SevenNet-0 (machine-learned potential) predicts that MnPt₆In in P4/mmm has a heat of formation of -0.3 eV atom⁻¹.
r2SCAN gives LaAu₂ZnPb in P4/nmm a heat of formation of -0.6 eV atom⁻¹.
PBEsol gives BePb₂SnTe₄ in P2/m a heat of formation of -0.2 eV atom⁻¹.
PET-OMat-S (machine-learned potential) gives Pt₂Cu₂Mn in R3̄m (remark: not the ground state) a heat of formation of 0.0 eV atom⁻¹.
RPA@r2SCAN gives Cs2CdTiO4 in I-4 a heat of formation of -2.2 eV atom⁻¹.
PBEsol gives Cr3Pt5 in P4/mmm (remark: doubtful: it relaxed to a cell whose proportions differ from the given one's by over 8%) a heat of formation of -0.2 eV atom⁻¹.
Experiment gives PtS (cooperite, P42/mmc) a formation enthalpy of -81.6 kJ/mol. HSE06 predicts that platinous sulfide in F4̄3m (remark: doubtful: it includes the strain energy of another functional's geometry) has a heat of formation of 0.1 eV atom⁻¹.
r2SCAN predicts that Nb₃BC₃ in Imm2 has a heat of formation of -0.2 eV atom⁻¹.
r2SCAN predicts that Ag4HgGe2Te7 in Cc has a heat of formation of -0.1 eV atom⁻¹.
LDA gives Ir₇Al₃ in C2/m (remark: doubtful: it includes the strain energy of another functional's geometry) a heat of formation of -0.5 eV atom⁻¹.
PET-OMat-S (machine-learned potential) predicts that HfTiCu in Cmmm has a heat of formation of -0.1 eV atom⁻¹.
PET-OMat-S+D3(BJ) (machine-learned potential) gives GeGaPSe in P3m1 a heat of formation of -0.3 eV atom⁻¹.
PBEsol predicts that V₄TiSSe₉ in P3m1 (remark: doubtful: it includes the strain energy of another functional's geometry) has a heat of formation of -0.8 eV atom⁻¹.
r2SCAN predicts that RuNi₂Cu₅ in C2/m has a heat of formation of 0.1 eV atom⁻¹.
MACE-MPA-0 (machine-learned potential) predicts that Nb₈Rh in I4/mmm has a heat of formation of -0.1 eV atom⁻¹.
r2SCAN gives WMnFeZn in F4̄3m (remark: doubtful) a heat of formation of 0.2 eV atom⁻¹.
r2SCAN+SOC predicts that Zn₆Te₅Se in C2/m has a heat of formation of -0.3 eV atom⁻¹.
BLYP gives Au₆In₂SnSb in P6̄m2 (remark: doubtful: it includes the strain energy of another functional's geometry) a heat of formation of 0.1 eV atom⁻¹.
HSE06 predicts that Co3NiAl4 in P3m1 (remark: doubtful: it includes the strain energy of another functional's geometry) has a heat of formation of -0.1 eV atom⁻¹.
PBEsol gives CdSnSTe in I4̄m2 a heat of formation of -0.3 eV atom⁻¹.
PBEsol predicts that Ta₂VSiC₄ in P3m1 has a heat of formation of 0.1 eV atom⁻¹.
LAK predicts that Pb₆SSe₂Te₃ in C2/m has a heat of formation of -0.6 eV atom⁻¹.
HSE06 predicts that K₂PdCu₂Cl₈ in C2/m (remark: doubtful: it includes the strain energy of another functional's geometry) has a heat of formation of -1.1 eV atom⁻¹.
MS-B86bl predicts that Co₄CuPt₃ in Cm (remark: doubtful: it includes the strain energy of another functional's geometry) has a heat of formation of -0.1 eV atom⁻¹.